Calculated properties

PET-OMat-S (machine-learned potential) run on AgHgSI in P212121, (010) surface, 7.6 Å film finished: surface energy = 0.06 J/m²
DFT-r2SCAN run on AuAl (101) in I4/mcm, slab thickness = 10.5 Å finished: surface energy = 1.12 J/m²